First-principles data

InGaZnO4 with an amorphous structure, In atom (neighbours O at 2.08, 2.12, 2.15 and 2.16 Å; nearest metal Zn at 3.12 Å; 2.91 Å from the defect) with the most spin in its sphere at an O vacancy holding one H (charge 0; as H on metal; the missing O was bonded to 3 In; nearest metals In at 2.0 Å, In at 2.2 Å, In at 2.3 Å, Zn at 3.1 Å and In at 3.1 Å); LAK on r2SCAN geometries (remark: not checked against measurements; a learned potential made the glass; the structure isn't a minimum in HSE06; it may ionize in a larger cell; the isotropic part lacks core polarization; this form is never the stable one in HSE06); ¹¹⁵In isotropic hyperfine coupling constant 2417 MHz; ¹¹⁵In A-tensor principal value (smallest by absolute value) 2342 MHz; ¹¹⁵In A-tensor principal value (middle by absolute value) 2345 MHz; ¹¹⁵In hyperfine interaction along the principal axis of strongest coupling 2563 MHz
amorphous 1:1:2 indium-gallium-zinc oxide, In atom (neighbours O at 2.05, 2.11, 2.11, 2.12 and 2.13 Å; nearest metal Zn at 2.94 Å; 5.02 Å from the defect) at an O vacancy with one H 3.4 Å away (charge 0; as H on metal; the missing O was bonded to 2 Ga and 1 Zn; the metals nearest to the vacant site are Ga at 1.3 Å, Ga at 2.0 Å, Zn at 2.6 Å, Zn at 3.1 Å and Zn at 3.4 Å); r2SCAN (remark: not checked against measurements; a learned potential made the glass; this method's Ga and In couplings were 30 to 70% too small in two measured radicals; the isotropic part lacks core polarization; this form is never the stable one in HSE06); ¹¹⁵In isotropic hyperfine coupling constant 102 MHz; ¹¹⁵In A-tensor principal value (smallest by absolute value) 98.0 MHz; ¹¹⁵In A-tensor principal value (middle by absolute value) 99.0 MHz; ¹¹⁵In hyperfine interaction along the principal axis of strongest coupling 109 MHz
amorphous 1:2:1 indium-gallium-zinc oxide, In atom (neighbours O at 2.07, 2.14, 2.14, 2.17, 2.23 and 2.57 Å; nearest metal Ga at 2.94 Å; 5.16 Å from the defect) at an O vacancy holding one H (charge 0; as H on metal; the missing O was bonded to 1 In, 1 Ga and 1 Zn; nearest metals Ga at 1.8 Å, Zn at 2.2 Å, In at 2.5 Å, Zn at 3.2 Å and Ga at 3.2 Å); r2SCAN (remark: not checked against measurements; a learned potential made the glass; this method's Ga and In couplings were 30 to 70% too small in two measured radicals; the isotropic part lacks core polarization; this form is never the stable one in HSE06); ¹¹⁵In isotropic hyperfine coupling constant 79.6 MHz; ¹¹⁵In A-tensor principal value (smallest by absolute value) 78.0 MHz; ¹¹⁵In A-tensor principal value (middle by absolute value) 78.1 MHz; ¹¹⁵In hyperfine interaction along the principal axis of strongest coupling 82.7 MHz
amorphous InZnO_x (In/Zn = 5/1), In atom (neighbours O at 2.13, 2.18, 2.18, 2.18, 2.19 and 2.29 Å; nearest metal In at 3.09 Å; 4.64 Å from the defect) at an O vacancy with one H 2.5 Å away (charge 0; as H on metal; the missing O was bonded to 3 In and 1 Zn; the metals nearest to the vacant site are In at 2.0 Å, In at 2.4 Å, In at 2.5 Å, In at 2.5 Å and Zn at 3.7 Å); LAK on r2SCAN geometries (remark: not checked against measurements; a learned potential made the glass; it may ionize in a larger cell; the isotropic part lacks core polarization; this form is never the stable one in HSE06); ¹¹⁵In isotropic hyperfine coupling constant 55.3 MHz; ¹¹⁵In A-tensor principal value (smallest by absolute value) 53.8 MHz; ¹¹⁵In A-tensor principal value (middle by absolute value) 54.5 MHz; ¹¹⁵In hyperfine interaction along the principal axis of strongest coupling 57.5 MHz
amorphous InZnO_x (In/Zn = 1/1), In atom (neighbours O at 2.12, 2.43 and 2.45 Å; H at 1.76 Å; nearest metal Zn at 3.09 Å; 1.69 Å from the defect) with the most spin in its sphere at an O vacancy with one H 2.7 Å away (charge 0; as H on metal; the missing O was bonded to 2 In and 1 Zn; the metals nearest to the vacant site are In at 1.7 Å, Zn at 2.1 Å, In at 2.2 Å, In at 3.1 Å and Zn at 3.7 Å); HSE06 on r2SCAN geometries (remark: not checked against measurements; a learned potential made the glass; this method's Ga and In couplings were 30 to 70% too small in two measured radicals; the isotropic part lacks core polarization; this form is never the stable one in HSE06); ¹¹⁵In isotropic hyperfine coupling constant 2324 MHz; ¹¹⁵In A-tensor principal value (smallest by absolute value) 2187 MHz; ¹¹⁵In A-tensor principal value (middle by absolute value) 2193 MHz; ¹¹⁵In hyperfine interaction along the principal axis of strongest coupling 2592 MHz